[WC] tetragonal CrTiN₂ (110) (P4/mmm, no. 123), 8.4 Å thick film (remark: doubtful: it includes the strain energy of another functional's geometry): E_surf = 1.5 J/m²
[DFT (r2SCAN)] trigonal ZnCdSSe (112̄0) (P3m1, no. 156), 4.1 Å thick film: VBM depth below vacuum = 6.4 eV
[DFT-PBE] trigonal ZnSiSb₂ (112̄0) (P3m1, no. 156), 8.6 Å thick film: VBM depth below vacuum = 4.5 eV
[DFT-PBE] orthorhombic SnSiO₄ (Cmmm, no. 65): computed electronic band gap = 1.9 eV
[DFT-PBEsol] cubic Ag₃Ti (111) (Pm3̄m, no. 221), 9.4 Å thick film: E_surf = 1.1 J/m²
[DFT (LDA)] Mn2PAsS6 (Cm), sheet, 1 layer (remark: doubtful): conduction band minimum below the vacuum level = 4.8 eV
[PET-OMat-S (machine-learned potential)] TiTaRuCo (P4mm): bulk modulus B = 201 GPa
[LAK] triclinic TiSnSiO₆ (P1, no. 1) (remark: doubtful: it includes the strain energy of another functional's geometry): enthalpy of formation = -2.6 eV per atom
[DFT-PBE] trigonal Al₂Hf₄CN (P3̄m1, no. 164), neutral vacancy on the nitrogen sublattice, supercell size: 32 atoms: average outward displacement of the defect's nearest neighbors = 0.042 Å, maximum atomic displacement in the host lattice = 0.046 Å
[DFT-PBEsol] tetragonal Mg₂AsH (P4/mmm, no. 123), carbon incorporated on the arsenic sublattice, substituted fraction x = 1/8: substitution energy = 3.6 eV
[PBEsol+D3(BJ)] ilmenite SnZnO₃ (0001), 18.7 Å thick film: VBM depth below vacuum = 6.8 eV
[PET-OMat-S (machine-learned potential)] trigonal Ga₂InNi₆Mn₃ (P3̄m1, no. 164): enthalpy of formation = -0.2 eV per atom
[LAK] bcc Fe, substitutional molybdenum impurity, substituted fraction x = 1/32 (remark: doubtful): near-Fermi-level density of states (DOS, window half-width ≈ 0.4 eV) = 0.591 states/eV per atom, degree of spin polarisation around EF = -44.77 %, cell spin magnetic moment = 77.77 Bohr magnetons, largest on-site spin moment = 2.696 Bohr magnetons
[PBE+D3(BJ)] monoclinic Bi₄Se₅S (Pm, no. 6): average distance between Se and its 3 nearest neighbours = 2.940 Å, average distance between S and its 3 nearest neighbours = 2.750 Å
[DFT-PBEsol] orthorhombic NbTiZrN₃ (010) (Imm2, no. 44), 4.4 Å thick film: near-Fermi-level density of states (DOS, window half-width ≈ 0.2 eV) = 0.528 states/eV per atom
[hybrid DFT (HSE06)] tetragonal BaK₃Se₂Cl (P4/mmm, no. 123), neutral potassium interstitial, supercell size: 28 atoms (remark: doubtful): cell spin magnetic moment = 1 Bohr magnetons
[PET-OMat-S (machine-learned potential)] tetragonal CdPbCs₂Br₂Cl₄ (P4/mmm, no. 123): Hill shear modulus = 9.83 GPa, E_VRH = 25.93 GPa, second-order elastic constant C11 = 41.52 GPa, second-order elastic constant C12 = 22.27 GPa, second-order elastic constant C13 = 11.08 GPa, second-order elastic constant C33 = 43.93 GPa
[DFT (r2SCAN)] CaMgGe (F-43m), (110) surface, 19.2 Å film: conduction band minimum below the vacuum level = 2.9 eV
[PET-OMat-S (machine-learned potential)] tetragonal Ni₂Fe (001) (I4/mmm, no. 139), 10.6 Å thick film: E_surf = 2.3 J/m²
[PBE+D3(BJ)] trigonal Zr₂S₃Te (P3m1, no. 156), neutral vacancy on the zirconium sublattice (3-fold site), supercell size: 24 atoms (remark: doubtful: the cell, or its vacuum, may be too small for this result): maximum atomic displacement in the host lattice = 0.364 Å
[DFT-PBE] trigonal Mo₂AlKO₈ (101̄0) (P3̄m1, no. 164), 9.7 Å thick film: VBM depth below vacuum = 6.3 eV
[DFT-PBE] SnSi4C3Ge2 (P3m1): near-Fermi-level density of states (DOS, window half-width ≈ 0.4 eV) = 0.155 states/eV per atom
[DFT (r2SCAN)] trigonal AlIn₂N₃ (P3m1, no. 156), neutral vacancy on the indium sublattice (site 3 of 4), supercell size: 36 atoms: cell spin magnetic moment = 2.999 Bohr magnetons
[PBEsol+D3(BJ)] monoclinic Al₃GaPAs₃ (Pm, no. 6), neutral vacancy on the arsenic sublattice (next to 3 Al and 1 Ga), supercell size: 32 atoms (remark: doubtful): cell spin magnetic moment = 0.231 Bohr magnetons, largest on-site spin moment = 0.026 Bohr magnetons